Computed values

DFT (r2SCAN) predicts that Zr2MnIr (space group P4/mmm) has an interband ε_2 at 0.5 eV of 63, an interband ε_2 at 0.75 eV of 49, an interband ε_2 at 1 eV of 33, an interband ε_2 at 1.25 eV of 32, an interband ε_2 at 1.5 eV of 35 and an interband ε_2 at 2 eV of 19.
DFT (r2SCAN) predicts that CaNi2Al3 (space group P6/mmm) has an interband ε_2 at 3 eV of 10 and an interband ε_2 at 5 eV of 6.6.
DFT (r2SCAN) gives AcPtSn2 (space group Cmcm) an interband ε_2 at 0.5 eV of 38, an interband ε_2 at 0.75 eV of 36, an interband ε_2 at 1 eV of 24, an interband ε_2 at 1.25 eV of 19, an interband ε_2 at 1.5 eV of 18 and an interband ε_2 at 2 eV of 17.
DFT (r2SCAN) predicts that Sc4BBr5 (space group C2/m) has an interband ε_2 at 3 eV of 2.9 and an interband ε_2 at 5 eV of 2.4.
DFT (r2SCAN) predicts that Zr2PdAl6 (space group P-3m1) has an interband ε_2 at 0.5 eV of 65, an interband ε_2 at 0.75 eV of 50, an interband ε_2 at 1 eV of 43, an interband ε_2 at 1.25 eV of 35, an interband ε_2 at 1.5 eV of 31 and an interband ε_2 at 2 eV of 24.
DFT (r2SCAN) gives Mn3Rh (space group Immm) an interband ε_2 at 0.5 eV of 32, an interband ε_2 at 0.75 eV of 20, an interband ε_2 at 1 eV of 20, an interband ε_2 at 1.25 eV of 24, an interband ε_2 at 1.5 eV of 26 and an interband ε_2 at 2 eV of 32.
DFT (r2SCAN) gives YMo2Fe2 (space group I4/mmm) an interband ε_2 at 3 eV of 22 and an interband ε_2 at 5 eV of 12.
DFT (r2SCAN) predicts that Rh5Sn2Ge (space group Pbam) has an interband ε_2 at 0.5 eV of 41, an interband ε_2 at 0.75 eV of 46, an interband ε_2 at 1 eV of 45, an interband ε_2 at 1.25 eV of 37, an interband ε_2 at 1.5 eV of 33 and an interband ε_2 at 2 eV of 24.
DFT (r2SCAN) gives MgAl3Ge3 (space group R-3) an interband ε_2 at 3 eV of 20 and an interband ε_2 at 5 eV of 8.7.
DFT (r2SCAN) gives Y3Au2Al4 (space group C2/m) an interband ε_2 at 0.5 eV of 49, an interband ε_2 at 0.75 eV of 38, an interband ε_2 at 1 eV of 45, an interband ε_2 at 1.25 eV of 35, an interband ε_2 at 1.5 eV of 27 and an interband ε_2 at 2 eV of 15.
DFT (r2SCAN) predicts that Mg6RhPt2 (space group P-3m1) has an interband ε_2 at 0.5 eV of 54, an interband ε_2 at 0.75 eV of 55, an interband ε_2 at 1 eV of 44, an interband ε_2 at 1.25 eV of 25, an interband ε_2 at 1.5 eV of 18 and an interband ε_2 at 2 eV of 13.
DFT (r2SCAN) predicts that Sc3Zn2Al2 (space group C2/m) has an interband ε_2 at 0.5 eV of 49, an interband ε_2 at 0.75 eV of 41, an interband ε_2 at 1 eV of 36, an interband ε_2 at 1.25 eV of 31, an interband ε_2 at 1.5 eV of 25 and an interband ε_2 at 2 eV of 21.
DFT (r2SCAN) gives La5PdAg4 (space group P4/mmm) an interband ε_2 at 0.5 eV of 45, an interband ε_2 at 0.75 eV of 25, an interband ε_2 at 1 eV of 19, an interband ε_2 at 1.25 eV of 15, an interband ε_2 at 1.5 eV of 14 and an interband ε_2 at 2 eV of 11.
DFT (r2SCAN) gives Ca3Rh4P4 (space group I-43m) an interband ε_2 at 0.5 eV of 55, an interband ε_2 at 0.75 eV of 23, an interband ε_2 at 1 eV of 18, an interband ε_2 at 1.25 eV of 16, an interband ε_2 at 1.5 eV of 15 and an interband ε_2 at 2 eV of 15.
DFT (r2SCAN) gives YCuPO (space group P4/nmm) an interband ε_2 at 3 eV of 2.1 and an interband ε_2 at 5 eV of 9.0.
DFT (r2SCAN) predicts that TiNiAs2 (space group Pnma) has an interband ε_2 at 3 eV of 17 and an interband ε_2 at 5 eV of 12.
r2SCAN+rVV10 predicts that Y4ScTe5 (space group I4/mmm) has an interband ε_2 at 3 eV of 4.0 and an interband ε_2 at 5 eV of 9.3.
DFT (r2SCAN) predicts that Sr2IrInC (space group P4/mmm) has an interband ε_2 at 0.5 eV of 22, an interband ε_2 at 0.75 eV of 23, an interband ε_2 at 1 eV of 24, an interband ε_2 at 1.25 eV of 26, an interband ε_2 at 1.5 eV of 23 and an interband ε_2 at 2 eV of 12.
DFT (r2SCAN) predicts that MgHf2ZrIr4 (space group R-3m) has an interband ε_2 at 0.5 eV of 48, an interband ε_2 at 0.75 eV of 25, an interband ε_2 at 1 eV of 19, an interband ε_2 at 1.25 eV of 18, an interband ε_2 at 1.5 eV of 19 and an interband ε_2 at 2 eV of 13.
DFT (r2SCAN) gives K2LiCdF6 (space group Fm-3m) an interband ε_2 at 3 eV of 0.63 and an interband ε_2 at 5 eV of 0.00.
DFT (r2SCAN) predicts that Fe6NiRh (space group Cmmm) has an interband ε_2 at 3 eV of 17 and an interband ε_2 at 5 eV of 6.0.
DFT (r2SCAN) predicts that Ir3Ge4 (space group C2/m) has an interband ε_2 at 0.5 eV of 23, an interband ε_2 at 0.75 eV of 18, an interband ε_2 at 1 eV of 15, an interband ε_2 at 1.25 eV of 11, an interband ε_2 at 1.5 eV of 10 and an interband ε_2 at 2 eV of 14.
DFT (r2SCAN) predicts that tI32-BaGe3 has an interband ε_2 at 3 eV of 16 and an interband ε_2 at 5 eV of 6.8.
DFT (r2SCAN) predicts that Hf2Pd9Pt (space group P4/mmm) has an interband ε_2 at 3 eV of 21 and an interband ε_2 at 5 eV of 7.7.